Simulation summary

PBEsol + spin-orbit coupling + Boltzmann transport run on MnP-type PtSi(010) with one adsorbed F atom per cell, 134 Å² surface cell (remark: the same calculation in r2SCAN missed its lab check on pure metals) finished: 1 - p (0 for a specular surface) = 0.568, ⟨Δρ·d⟩ per surface, average over current directions, thick film = 15.76 μΩ cm nm, surface-scattering contribution to the resistivity–thickness product per surface, thick-film limit, current along [100] = 16.42 μΩ cm nm, surface-scattering contribution to the resistivity–thickness product per surface, thick-film limit, current along [001] = 14.98 μΩ cm nm, non-specular (diffuse) scattering cross section per defect = 33.8 Å², increase in ρt over the clean surface, normalized to 1 defect per nm² = 9.38 μΩ cm nm
LAK + Landauer transport run on the fcc Rh(111) / 4 atomic planes of hcp Re(0001) / fcc Rh(111) junction, listed from the bottom up, strained by up to 1.7%, close-packed rows parallel, the two leads aligned (remark: the same calculation in r2SCAN missed its lab check on sharp joins of pure metals; an idealized interface; a lower structure may exist) finished: areal resistance = 1.42 fΩ m², mean probability of electron backscattering at the interface = 75.9 %, ballistic Landauer conductance per unit area = 0.5339 ×10¹⁵ S/m²
rev-vdW-DF2 run on reaction HCl* + O* → OH* + Cl* on Al-terminated γ-TiAl(110) (remark: this method missed its lab check) finished: activation barrier with respect to the separately adsorbed reactants = 0.07 eV
r²SCAN-D4/SMD//B3LYP-D4 run on W(O)2(OH)(OW(O)2(OH)) → W(O)2(OH)(OS(O)2(OH)) step in water (H2SO4 consumed, W(O)2(OH)2 produced), solutes in molecular (undissociated) form, 1 M in pure water, implicit solvation only (remark: checked against only a few measurements) finished: reaction free energy at 25 °C = 27.9 kJ/mol
r²SCAN+rVV10 run on zinc blende GaN with Sc on 25% of the cation sites, stress-free, one quasi-random Ga36Sc12N48 cell (remark: not checked against measurements) finished: relative energy (wurtzite phase = 0) = 35.0 meV per formula unit
r²SCAN+rVV10 run on ferroelectric orthorhombic (Pca2_1) Hf0.5Zr0.5O2(001) sandwiched between NbN(110) electrodes under short-circuit conditions, 8 cation planes thick, ordered alloy, rock-salt NbN strained to fit the film, abrupt single-domain model, polarization counted from cubic fluorite, at the interface that the polarization points toward (remark: not checked against measurements; the film reconstructed here) finished: areal density of Hf(film)–Nb(electrode) contacts = 13.9 per nm², shortest Hf(film)–Nb(electrode) distance = 2.88 angstrom, interatomic distance averaged over Hf(film)···Nb(electrode) contacts = 3.49 angstrom
RPBE//rev-vdW-DF2 run on the reaction CHCN* → CH* + CN* on Co(0001) (remark: not checked against measurements) finished: ΔE_rxn (species adsorbed separately) = -0.31 eV
scalar-relativistic r²SCAN run on free pair of neutral argon and tellurium atoms, lowest state found, V(r)/(Z_1Z_2e²/4πε_0r) (remark: not checked against measurements) finished: ratio of the interatomic potential to the unscreened nuclear Coulomb repulsion at 2 Å = 0.000571, ratio of the interatomic potential to the unscreened nuclear Coulomb repulsion at 2.2 Å = 0.000352, ratio of the interatomic potential to the unscreened nuclear Coulomb repulsion at 2.4 Å = 0.000267, ratio of the interatomic potential to the unscreened nuclear Coulomb repulsion at 2.6 Å = 0.000172, ratio of the interatomic potential to the unscreened nuclear Coulomb repulsion at 2.8 Å = 9.38e-05, ratio of the interatomic potential to the unscreened nuclear Coulomb repulsion at 3 Å = 4.82e-05
r²SCAN+rVV10 run on vacuum-separated HfO2 (001) slab containing 8 cation planes and constructed from the non-centrosymmetric orthorhombic structure (space group Pca2_1), polar axis [001], adsorbed species: OH⁻ (positive face) and H⁺ (negative face), 1 each per 26 Å² (remark: not checked against measurements; sensitive to the arrangement of H) finished: vacuum level difference between the polar faces (positive minus negative) = 0.27 eV
HSE06 at r²SCAN's lattice run on 4H-SiC (P63mc), Si on C's site next to interstitial O, 4H polytype, charge 0, C1 symmetry (remark: the structure changed as it relaxed) finished: ⟨d(O–Si)⟩ over 2 Si neighbors of the defect O = 1.600 angstrom, defect bond length d_Si-O (2nd shortest) = 1.616 angstrom
PBEsol on r²SCAN geometries run on Ag_Ru in a-Ru80P20, mean of the per-site values (remark: the same calculation in r2SCAN missed its lab check; a learned potential made the glass; sites were chosen for an easy hop of the host's atom) finished: activation energy offset from ruthenium self-diffusion by vacancy hopping (migration energy difference minus vacancy binding energy) = -0.80 eV
HSE06 on r²SCAN geometries run on amorphous InGaZnO4 (cooled at 270 K/ps), Zn atom (bonded to 4 O; 2.44 Å from the defect) at interstitial H (charge +1; as a hydroxyl; nearest metals Zn at 2.4 Å, Zn at 2.6 Å, In at 2.7 Å, Ga at 3.0 Å and In at 3.0 Å) (remark: such values missed their lab check; a learned potential made the glass; includes a lasting rearrangement of the glass) finished: ⁶⁷Zn quadrupole coupling constant (C_Q) = 20.1 MHz
rev-vdW-DF2 run on clean Mo(110), ordered monolayer of the phosphonic acid C11H25O3P (R-PO(OH)2 → RPO3H* + ½ H2, R = undecyl), areal density 4.09 nm⁻², 2-molecule supercell (remark: this kind of calculation missed its lab check; such tilts were far too large) finished: average angle between the molecular tails and the surface normal = 43 deg
ωB97M-V//ωB97X-D3(BJ) run on the gas-phase dissociative ionization e⁻ + SOBr2 → SBr2⁺ + O + 2 e⁻ (remark: not checked against measurements) finished: 0 K thermochemical threshold energy = 13.29 eV
ωB97M(2)//PBE0-D3(BJ) run on gas-phase reaction Zr(vinyl)(NMe2)3 → Zr(NMe2)3 + vinyl (remark: not checked against measurements) finished: reaction enthalpy for bond cleavage at 298 K = 350.9 kJ/mol
r²SCAN+rVV10 run on vacuum-separated Hf0.5Zr0.5O2 (001) slab containing 6 cation planes and constructed from the non-centrosymmetric orthorhombic structure (space group Pca2_1), polar axis c, Hf and Zr in alternate planes, with 2 × (O added as a peroxide) on each face per 26 Å² cell, faces named by its polarization as cut (remark: not checked against measurements; the film left that phase as it relaxed, and what it became depends on the search) finished: mean cation Bader charge QB in cation layer 1 from the positively polarised surface = 2.63 e, mean cation Bader charge QB in cation layer 2 from the positively polarised surface = 2.67 e, mean cation Bader charge QB in cation layer 3 from the positively polarised surface = 2.66 e, mean cation Bader charge QB in cation layer 4 from the positively polarised surface = 2.66 e, mean cation Bader charge QB in cation layer 5 from the positively polarised surface = 2.66 e, mean cation Bader charge QB in cation layer 6 from the positively polarised surface = 2.61 e
r²SCAN+rVV10 run on Si28B6P4O75 model of BPSG with three B and two P for every 14 Si, one H2 molecule, most stable site in a single supercell, center 2.98 Å from the nearest unperturbed host atom, shortest guest–host distance d(H–O) = 2.73 Å, static (remark: the glass is a bond-switching model) finished: highest harmonic vibrational wavenumber of the guest in the rigid glass = 4350 cm⁻¹, 2nd highest harmonic vibrational wavenumber of the guest in the rigid glass = 270 cm⁻¹, ω_harm of the guest (3rd highest mode, fixed host) = 250 cm⁻¹, harmonic vibrational frequency of the guest's 4th highest mode with the glass atoms frozen = 190 cm⁻¹, harmonic vibrational frequency of the guest's 5th highest mode with the glass atoms frozen = 170 cm⁻¹
RPBE//rev-vdW-DF2 run on reaction Ru(Me-amd)* + H* → Ru* + HMe-amd* on Ru(0001), HMe-amd: N,N'-dimethylacetamidine, Me-amd: N,N'-dimethylacetamidinate (remark: this method puts whole depositions too far uphill) finished: ΔE_rxn (species adsorbed separately) = 0.21 eV
rev-vdW-DF2 run on one molybdenum atom incorporated on the silicon sublattice in the outermost plane of the silicon-terminated (011) face of IrSi, indexed with b < a < c (remark: this method missed its lab check on pure metals) finished: substitution energy of Mo for Si relative to bulk Mo and bulk Si = 2.66 eV
DD-RSH-CAM run on Cu2O (Pn-3m), Cr on Cu's site (remark: this charge state isn't settled) finished: shortest Cr–O separation, defect charge +3 = 1.94 angstrom, chromium displacement from the lattice site in the +3 charge state = 0.04 angstrom, shortest Cr–O separation, defect charge +1 = 1.93 angstrom, chromium displacement from the lattice site in the +1 charge state = 0.00 angstrom, shortest Cr–O separation, defect charge 0 = 1.93 angstrom, chromium displacement from the lattice site in the 0 charge state = 0.00 angstrom
r²SCAN on HSE06 geometries run on monoclinic ZrO2, nitrogen dopant on an oxygen site (NO), charge 0, spin 1/2, on the O site with 3 Zr at a mean 2.09 Å, about C1 symmetry, nucleus: O with 4 Zr at 2.16 to 2.27 Å, 2.99 Å from the atom with the most spin, mean of 2 alike (remark: this charge is never the stable one) finished: e²qQ/h for ¹⁷O = -0.78 MHz, Voronoi spin population of the atom = 0.015 electrons
RPBE ΔSCF on r²SCAN+rVV10 geometries run on clean Ir(111), Si atom (in ClSi; bonded to Cl, and to 3 Ir of the surface) of reacted SiCl2 (split into ClSi (on Ir) and Cl (on Ir)), surface concentration Γ = 0.98 nm⁻² (remark: not checked against measurements; other products may be lower) finished: Si 2p3/2 chemical shift from silicon bonded to 2 Cl in the free SiCl2 molecule, vacuum-referenced by adding the adsorbate-free surface's work function = -3.90 eV
PBEsol ΔSCF on r²SCAN+rVV10 geometries run on α-cristobalite SiO2(101) surface with 2.4 OSi(CH3)3 and 2.4 OH groups per nm², C atom (in C2HF3O2; bonded to 2 O and C, and to C of the surface) of reacted CF3COOH (turned into C3H4F3O2 (with CH3 from the slab, on Si)), surface concentration Γ = 0.61 nm⁻² (remark: its lab check passed, but had no case like this; one of several forms of this termination; other products may be lower) finished: C 1s core ionization energy (relative to the vacuum level of the surface with no adsorbate, calibrated using one experimental peak) = 293.53 eV
ωB97M-V//ωB97X-D3(BJ) run on gas-phase ion-pair process e⁻ + PO(OH)2 → PO(OH)⁺ + OH⁻ + e⁻ (remark: not checked against measurements) finished: 0 K thermochemical threshold energy = 11.52 eV
r2SCAN run on Ru at the Σ13 (510)[001] symmetric tilt grain boundary in fcc Cu, substituting on the most open Cu site, one solute atom per 0.98 nm² (remark: this method missed its lab check) finished: segregation energy ΔE_seg from a bulk Cu substitutional site (negative if bound) = -0.28 eV
rev-vdW-DF2 run on SiClF(ads) → SiF(ads) + Cl(ads) on Si-terminated NiSi2(111) (remark: not checked against measurements) finished: ΔE_rxn (species adsorbed separately) = -0.10 eV
r²SCAN+rVV10 run on NiAl(110) (clean surface), O atom (in CO; bonded to C) of reacted Ni(CO)4 (split into C3NiO3 (on Al and Ni) and CO (on Ni)), surface concentration Γ = 1.08 nm⁻² (remark: other products may be lower) finished: interatomic distance between bonded O and C atoms = 1.15 angstrom, z coordinate relative to the highest non-hydrogen atom of the slab without adsorbate = 2.9 angstrom
r2SCAN run on a-In–Ga–Zn–O with cation ratio In:Ga:Zn = 1:3:2, O atom (bonded to 2 Ga and 1 Zn; 2.93 Å from the defect) at an O vacancy (charge +2; the missing O was bonded to 2 Ga and 1 Zn; nearest metals Ga at 2.3 Å, Zn at 2.7 Å, Ga at 3.2 Å, Ga at 3.4 Å and Zn at 3.5 Å) (remark: such values missed their lab check; a learned potential made the glass) finished: C_Q(¹⁷O) = 5.47 MHz, asymmetry parameter η of the electric field gradient tensor = 0.34
HSE06 run on undercoordinated C atom substituting for Si in the topmost layer and bonded only to three C near the boundary between SiO2 and the polar faces of 4H-SiC (model 4), 0.9 Å into the 4H-SiC from interface 1, the Si face, (0001), of 4H-SiC against SiO2, total charge 0, reaction: C-H + H2O → C-OH + H2 (remark: one path at one site in one model; not checked against measurements) finished: initial state (IS) energy with the noninteracting neutral passivated defect and H2O gas molecule as the reference = 0.29 eV, transition-state energy ETS referenced to the isolated neutral passivated dangling bond and H2O(g) = 5.12 eV
r²SCAN on r²SCAN+rVV10 geometries run on MgSiO3 in the amorphous state, reaction Si-O + NH3 → Si-NH2 + H-O of one molecule with one Si-O bond, site selected as typical, Si–O distance 1.63 Å, first shell of 4 O for the attacked Si and 2 Si for the leaving O, Si–O–Si = 125° (remark: barely checked against measurements; a learned potential made the glass; other bonds change too; probably about 0.2 eV too low, to judge by coupled cluster on molecules; the search is unsure in glasses with a metal; includes the molecule's move from another atom, where it may react more easily) finished: Ea (from the molecule's lowest state next to the bond) = 3.86 eV
ωB97X-D3(BJ) run on gaseous Al(NH2)2, name: diamidoaluminium finished: zero-point vibrational energy = 1.367 eV, ω_min (harmonic) = 181 cm⁻¹, maximum harmonic wavenumber ν̃_max = 3702 cm⁻¹
vdW-DF2 run on chlorine adatom on a clean titanium (0001) surface, at an adsorbate coverage of 0.84 per square nanometre finished: length of the shortest adsorbate-to-surface Cl-Ti bond = 2.57 angstrom